| formula | space group | system | theory | result |
|---|---|---|---|---|
| CaGeAs2 | I-42d | at 0.5 GPa | HSE | theoretical smallest direct gap 1.471 eV |
| scheelite HfGeO4 | - | +1.2% biaxial strain parallel to (110) | r²SCAN | median energy of the optical transitions 10.00 eV; energy relative to the unstrained cell 3.159 meV/atom; mean in-plane stress, positive in tension 4.493 GPa |
| triclinic Au8 Bi1 In2 | P-1, triclinic | - | GGA-PBEsol | density of states within about 0.4 eV of the Fermi level 0.316 states/eV per atom |
| RbBe4As2P | C2/m | - | r²SCAN | theoretical band gap 0.36 eV |